First-principles data

r²SCAN+rVV10 run on TaTe5 (Cmcm) finished: volume-normalised absorption cross-section of a small spherical particle in water over 400–700 nm = 15 μm²/μm³, volume-normalised absorption cross-section of a small spherical particle in water over 700–1350 nm = 5.9 μm²/μm³
r²SCAN + SOC run on C26H42N4 (P-1) finished: valence-band spin splitting Δv = 0.00 meV, valence-band spin-splitting strength αv = 0.00 eV Å, spin-splitting energy ΔE (CB) = 0.00 meV, conduction-band spin-splitting coefficient α = 0.00 eV Å
DFT-r2SCAN run on Y4AlSiO8N (P21/c) finished: electron effective mass along a direction 14° from [10−1] = 0.65 m₀, effective electron mass m*e (⊥ to that direction) = 0.56 m₀
DFT-r2SCAN run on YScAu2 (P4/mmm) finished: V/N = 21.1 Å3/atom